Calculated properties

trigonal Nb<sub>2</sub>N [P-31m, trigonal], osmium diffusion by exchange with a vacancy, substitutional on the Nb site, paired with V_Nb / RPBE on r²SCAN geometries (remark: not checked against measurements; activation energies built on it missed their lab check) / migration barrier (within the (001) plane): 2.95 eV / upper bound on the migration barrier (in all three dimensions): 3.52 eV / top of the highest hop in which the guest moves (above the lowest guest-vacancy pair): 2.34 eV
diffusion of the interstitial B along the (112)[1-10] symmetric tilt grain boundary in θ-CuAl2 / DFT-PBEsol (remark: not checked against measurements) / migration barrier (along [1-10]): 0.98 eV / migration barrier (along [11-1]): 0.88 eV / migration barrier in the easiest direction minus the bulk's: 0.61 eV / migration barrier in the easiest direction minus the bulk's, plus the segregation energy: 0.55 eV
cubic Mo<sub>3</sub>Si [Pm-3n, cubic], gallium diffusion by exchange with a vacancy, substitutional on the Mo site, paired with V_Mo / DFT (r2SCAN) (remark: not checked against measurements; an upper bound; activation energies built on it missed their lab check) / migration barrier (in all three dimensions): 2.39 eV / top of the highest hop in which the guest moves (above the lowest guest-vacancy pair): 0.95 eV
Σ3 (112)[1-10] symmetric tilt grain-boundary diffusion of interstitial F in CsCl-type RhAl / RPBE (remark: not checked against measurements) / migration barrier (along [1-10]): 1.06 eV / migration barrier (along [11-1]): 1.37 eV / migration barrier in the easiest direction minus the bulk's: 0.53 eV / migration barrier in the easiest direction minus the bulk's, plus the segregation energy: -0.84 eV
tetragonal Ta<sub>4</sub>N<sub>5</sub> [I4/m, tetragonal], molybdenum hopping between interstitial positions / RPBE on r²SCAN geometries (remark: not checked against measurements) / migration barrier (in all three dimensions): 4.67 eV / solution energy at the highest saddle (against bulk Mo): 6.90 eV
cubic AlOs [Pm-3m, cubic], platinum diffusion by exchange with a vacancy, substitutional on the Os site, paired with V_Os / optB86b-vdW on r²SCAN geometries (remark: not checked against measurements; an upper bound; activation energies built on it missed their lab check) / migration barrier (in all three dimensions): 2.99 eV / top of the highest hop in which the guest moves (above the lowest guest-vacancy pair): 2.57 eV
hexagonal ZrB<sub>2</sub> [P6/mmm, hexagonal], iron diffusion by exchange with a vacancy, substitutional on the Zr site, paired with V_Zr / optB86b-vdW on r²SCAN geometries (remark: not checked against measurements; activation energies built on it missed their lab check) / migration barrier (within the (001) plane): 4.63 eV / upper bound on the migration barrier (in all three dimensions): 6.72 eV / top of the highest hop in which the guest moves (above the lowest guest-vacancy pair): 2.08 eV
cubic TiN [Fm-3m, cubic], cadmium diffusion by exchange with a vacancy, substitutional on the N site, paired with V_N / DFT (r2SCAN) (remark: not checked against measurements; activation energies built on it missed their lab check) / migration barrier (in all three dimensions): 3.37 eV / top of the highest hop in which the guest moves (above the lowest guest-vacancy pair): 1.65 eV
orthorhombic TiSi<sub>2</sub> [Cmcm, orthorhombic], nickel hopping between interstitial positions, setting with a shortest and b longest / optB86b-vdW on r²SCAN geometries (remark: not checked against measurements) / migration barrier (within the (010) plane): 3.15 eV / upper bound on the migration barrier (in all three dimensions): 3.35 eV / solution energy at the highest saddle (against bulk Ni): 3.18 eV
diffusion of the pair of substitutional Mg and a vacancy on Si sites along the (011) twin boundary in MnP-type NiSi / RPBE (remark: not checked against measurements) / migration barrier (along [100]): 1.42 eV / migration barrier (along [01-1]): 1.42 eV / migration barrier in the easiest direction minus the bulk's: 0.19 eV / migration barrier in the easiest direction minus the bulk's, plus the segregation energy: -0.16 eV
NiSi2 [Fm-3m], Co migration by the vacancy mechanism, on Ni's site, paired with a vacancy of Ni / RPBE on r²SCAN geometries (remark: not checked against measurements; an upper bound; activation energies built on it missed their lab check) / migration barrier (in all three dimensions): 3.45 eV / top of the highest hop in which the guest moves (above the lowest guest-vacancy pair): 3.36 eV
diffusion of the pair of substitutional Si and a vacancy on Al sites along the Σ5 (310)[001] symmetric tilt grain boundary in L12 Al3Sc / RPBE (remark: not checked against measurements) / migration barrier (along [001]): 1.37 eV / migration barrier (along [1-30]): 1.93 eV / migration barrier in the easiest direction minus the bulk's: 0.38 eV / migration barrier in the easiest direction minus the bulk's, plus the segregation energy: -1.00 eV